Calculated properties

compound  space group  method  cross-section at the first peak of the P K edge by the Bethe-Salpeter equation [Mb]
ordered Ga0.25Al0.75P  P-43m  the Bethe-Salpeter equation for an X-ray absorption spectrum (on r2SCAN's bands)  0.27